Y₂IrCuGa₄ (space group Amm2) / r2SCAN / interband ε2 at 0.5 eV 43 / interband ε2 at 0.75 eV 29 / interband ε2 at 1 eV 25 / interband ε2 at 1.25 eV 28 / interband ε2 at 1.5 eV 23 / interband ε2 at 2 eV 21
Mg5InGa (space group C2/c) / r2SCAN / interband ε2 at 0.5 eV 87 / interband ε2 at 0.75 eV 63 / interband ε2 at 1 eV 59 / interband ε2 at 1.25 eV 62 / interband ε2 at 1.5 eV 51 / interband ε2 at 2 eV 25
Pd12Cu3Sn (space group P4/mmm) / r2SCAN / interband ε2 at 3 eV 9.8 / interband ε2 at 5 eV 6.1
ScHf₂Zr₇ (space group Immm) / r2SCAN / interband ε2 at 3 eV 16 / interband ε2 at 5 eV 7.4
SrAg₂In₂ (space group I4/mmm) / r2SCAN / interband ε2 at 3 eV 5.6 / interband ε2 at 5 eV 3.9
La₂Ir₃PdSn₄ (space group P4̄m2) / r2SCAN / interband ε2 at 0.5 eV 58 / interband ε2 at 0.75 eV 52 / interband ε2 at 1 eV 39 / interband ε2 at 1.25 eV 25 / interband ε2 at 1.5 eV 15 / interband ε2 at 2 eV 12
NbMnSi (space group P6̄2m) / r2SCAN / interband ε2 at 3 eV 15 / interband ε2 at 5 eV 9.8
Zr2AlSi2 (space group C2/c) / r2SCAN / interband ε2 at 0.5 eV 64 / interband ε2 at 0.75 eV 37 / interband ε2 at 1 eV 33 / interband ε2 at 1.25 eV 28 / interband ε2 at 1.5 eV 24 / interband ε2 at 2 eV 18
Ca₃IrSi₃ (space group Cmcm) / r2SCAN / interband ε2 at 0.5 eV 13 / interband ε2 at 0.75 eV 16 / interband ε2 at 1 eV 14 / interband ε2 at 1.25 eV 14 / interband ε2 at 1.5 eV 15 / interband ε2 at 2 eV 15
AgAu₅Zn₃ (space group P6₃/mcm) / r2SCAN / interband ε2 at 3 eV 6.5 / interband ε2 at 5 eV 4.0
ordered Sn₃AsTe₁.₅S₀.₅ (space group C2/m) / r²SCAN+rVV10 / interband ε2 at 3 eV 16 / interband ε2 at 5 eV 3.5
MnCuZn₄ (space group P4/mmm) / r2SCAN / interband ε2 at 3 eV 17 / interband ε2 at 5 eV 5.8
BaLaMg2In2 (space group P-3m1) / r2SCAN / interband ε2 at 0.5 eV 17 / interband ε2 at 0.75 eV 21 / interband ε2 at 1 eV 26 / interband ε2 at 1.25 eV 21 / interband ε2 at 1.5 eV 25 / interband ε2 at 2 eV 21
Zr₅Nb (space group P6̄2m) / r2SCAN / interband ε2 at 0.5 eV 74 / interband ε2 at 0.75 eV 51 / interband ε2 at 1 eV 46 / interband ε2 at 1.25 eV 50 / interband ε2 at 1.5 eV 38 / interband ε2 at 2 eV 30
Y2Pt9Bi (space group P4/mmm) / r2SCAN / interband ε2 at 3 eV 23 / interband ε2 at 5 eV 11
CeMg₂P₂ (space group P3̄m1) / r2SCAN / interband ε2 at 3 eV 7.4 / interband ε2 at 5 eV 12